Computed values

[HISS] interstitial H near the interface of nitrided SiO2 on the polar faces of 4H-SiC, 1.5 Å into the amorphous SiO2 from interface 1, the Si face, (0001), of 4H-SiC against nitrided SiO2, bonded to 1 C at charge +2, bonded to 1 C at charge -1 (remark: one site in one model; shallow levels aren't counted; includes a wider rearrangement of the stack): favored charge state with the Fermi energy at the 4H-SiC VBM = 1 e, equilibrium charge state at EF = EC in 4H-SiC = -1 e